Calculated properties

Task: estimate the GGA-PBE result for K8Te7 (P-6m2).
Answer: calculated density 3.10 g/cm³, signed distance to the hull of all other phases (positive above) 27 meV/atom and E_coh 2.45 eV/atom